Simulation summary

Within TM, Ta substituting for Nb in Heusler NbNi2Ga (Fm-3m) (1 in 8) (remark: doubtful: it includes the strain energy of another functional's geometry) is found to have a substitution energy of 0.00 eV.